First-principles data

- ZnPt2In [Pmm2], -0.5% biaxial strain in the (010) plane: DFT-r2SCAN lowest optical phonon at the zone centre (negative if imaginary) 38.35 cm⁻¹
- lead iron oxide PbFeO<sub>3</sub> [Pm-3m, no. 221]: DFT-r2SCAN lowest optical phonon at the zone centre (negative if imaginary) 26.12 cm⁻¹
- LuGa4N5 [I4/m]: DFT-r2SCAN lowest optical phonon at the zone centre (negative if imaginary) -224.1 cm⁻¹, mean electronic relative permittivity 7.998, long-wavelength refractive index (mean over directions) 2.828
- barium zirconium lead oxide Ba<sub>4</sub>Zr<sub>3</sub>PbO<sub>12</sub> [Im-3m, no. 229], uniaxial strain ∥ [111]: +0.8%: DFT-PBEsol lowest optical phonon at the zone centre (negative if imaginary) -41.70 cm⁻¹
- orthorhombic platinum monogermanide, biaxially strained by +3% in the (001) plane: DFT-PBEsol lowest optical phonon at the zone centre (negative if imaginary) 25.19 cm⁻¹
- Ti5Ga [Cmmm], +1% uniaxial strain along [001]: DFT-PBEsol lowest optical phonon at the zone centre (negative if imaginary) 159.7 cm⁻¹
- AuAsO<sub>2</sub> [P2<sub>1</sub>/m, no. 11]: DFT-r2SCAN (remark: doubtful: this method may have relaxed the cell to another structure than the given one) lowest optical phonon at the zone centre (negative if imaginary) 65.92 cm⁻¹, mean electronic relative permittivity 6.241
- NaFeO6Br [P312]: LDA+U lowest optical phonon at the zone centre (negative if imaginary) 180.1 cm⁻¹
- Ga3Al2P2Sb3 [R3m]: DFT-PBEsol lowest optical phonon at the zone centre (negative if imaginary) 34.50 cm⁻¹
- strontium platinum hydride Sr<sub>2</sub>PtH<sub>4</sub> [I4/mmm, no. 139]: SevenNet-l3i5 (machine-learned potential) lowest optical phonon at the zone centre (negative if imaginary) 64.55 cm⁻¹
- RbZnP [P63/mmc], on the lattice of KZnP: DFT-PBEsol lowest optical phonon at the zone centre (negative if imaginary) 69.74 cm⁻¹
- copper aluminum indium selenide Cu<sub>2</sub>AlInSe<sub>4</sub> [I-4, no. 82]: DFT-PBEsol lowest optical phonon at the zone centre (negative if imaginary) 57.95 cm⁻¹, mean lattice thermal conductivity at 300 K 5.892 W/(m K), lattice thermal conductivity across the c axis at 300 K 5.927 W/(m K), lattice thermal conductivity along the c axis at 300 K 5.822 W/(m K), mean lattice thermal conductivity at 300 K with a single isotope of each element 5.942 W/(m K)
- scandium tin phosphide Sc<sub>2</sub>SnP [R-3m, no. 166]: HISS lowest optical phonon at the zone centre (negative if imaginary) 108.5 cm⁻¹
- Al4NP2As [Cm]: DFT-PBEsol lowest optical phonon at the zone centre (negative if imaginary) 88.16 cm⁻¹
- Y-Zr-Ni compound YZr<sub>2</sub>Ni<sub>2</sub> [I4/mmm, no. 139]: DFT-PBEsol lowest optical phonon at the zone centre (negative if imaginary) 108.0 cm⁻¹
- ZrSnPtS6 [P3m1], +1.5% shear strain between [1-100] and [0001]: PET-OMAD-S+D3(BJ) (machine-learned potential) (remark: doubtful: it relaxed to a cell whose proportions differ from the given one's by over 8%) lowest optical phonon at the zone centre (negative if imaginary) 36.25 cm⁻¹
- barium calcium cadmium selenide BaCaCdSe<sub>3</sub> [Cmcm, no. 63]: SevenNet-l3i5 (machine-learned potential) lowest optical phonon at the zone centre (negative if imaginary) 23.05 cm⁻¹
- lanthanum nickel aluminum germanide LaNiAl<sub>4</sub>Ge<sub>2</sub> [R-3m, no. 166]: MACE-MPA-0 (machine-learned potential) lowest optical phonon at the zone centre (negative if imaginary) 67.34 cm⁻¹
- Sr-Pt-Zn compound SrPt<sub>3</sub>Zn<sub>2</sub> [P6/mmm, no. 191]: SevenNet-0 (machine-learned potential) lowest optical phonon at the zone centre (negative if imaginary) 18.81 cm⁻¹
- MnP-type palladium monosilicide [Pnma, no. 62]: PET-OMAD-S (machine-learned potential) lowest optical phonon at the zone centre (negative if imaginary) 93.03 cm⁻¹
- wurtzite beryllium sulphide [P6<sub>3</sub>mc, no. 186], (11-20) in-plane biaxial strain of +1.5%, no out-of-plane cell relaxation: SevenNet-l3i5+D3(BJ) (machine-learned potential) lowest optical phonon at the zone centre (negative if imaginary) 148.3 cm⁻¹
- SrCa2P2 [P-3m1]: DFT-r2SCAN lowest optical phonon at the zone centre (negative if imaginary) 107.3 cm⁻¹, mean lattice thermal conductivity at 300 K 4.334 W/(m K), lattice thermal conductivity across the c axis at 300 K 4.594 W/(m K), lattice thermal conductivity along the c axis at 300 K 3.812 W/(m K), mean lattice thermal conductivity at 300 K with a single isotope of each element 4.356 W/(m K)
- RbSnH [P21/m]: PET-MAD-S 1.6 (machine-learned potential) lowest optical phonon at the zone centre (negative if imaginary) 60.74 cm⁻¹
- Hf-V-Pt compound Hf<sub>2</sub>V<sub>3</sub>Pt [R-3m, no. 166], uniaxial strain ∥ [0001]: +1.5%, transverse dimensions constant: DFT-HSE06 lowest optical phonon at the zone centre (negative if imaginary) 104.4 cm⁻¹